formula, space group, functional, result
Zr6Pb3C4, P-6m2, r2SCAN, density 8.68 g/cm³; energy relative to the most stable decomposition products 15 meV atom⁻¹; cohesive energy (E_coh) 6.43 eV atom⁻¹; N(E_F) 0.31 per eV per atom
Mg3Co8Ni12B6, Fm-3m, r2SCAN, density 7.54 g/cm³; energy relative to the most stable decomposition products 97 meV atom⁻¹; cohesive energy (E_coh) 4.83 eV atom⁻¹; N(E_F) 0.73 per eV per atom
Bi4MgS7, Cm, r2SCAN+rVV10, density 6.11 g/cm³; energy relative to the most stable decomposition products 18 meV atom⁻¹; cohesive energy (E_coh) 3.44 eV atom⁻¹
Ni4Al3Si2, R-3m, r2SCAN, density 5.59 g/cm³; energy relative to the most stable decomposition products 38 meV atom⁻¹; cohesive energy (E_coh) 4.86 eV atom⁻¹; N(E_F) 0.29 per eV per atom
Ru2NbSn, I4/mmm, r2SCAN, density 10.71 g/cm³; energy relative to the most stable decomposition products 21 meV atom⁻¹; cohesive energy (E_coh) 5.89 eV atom⁻¹; N(E_F) 0.42 per eV per atom
Ca7Sn3O2, Cmmm, r2SCAN, density 3.94 g/cm³; energy relative to the most stable decomposition products 90 meV atom⁻¹; cohesive energy (E_coh) 4.04 eV atom⁻¹; N(E_F) 0.34 per eV per atom
MgSeO3·3H2O, P2_13, r2SCAN, density 2.53 g/cm³; energy relative to the most stable decomposition products 18 meV atom⁻¹; cohesive energy (E_coh) 3.83 eV atom⁻¹
MnTa35N18, Cm, r2SCAN, density 15.41 g/cm³; energy relative to the most stable decomposition products 17 meV atom⁻¹; cohesive energy (E_coh) 7.82 eV atom⁻¹; N(E_F) 0.32 per eV per atom